Computed values

formula  space group  case  method  volume [Å³ per atom]
Nb7 Zr1  P2/m  biaxially strained by -0.75% in the (100) plane  SevenNet-0 (machine-learned potential)  19
Co3 Pd1  C2/m  biaxially strained by +0.75% in the (001) plane  MACE-MPA-0 (machine-learned potential)  12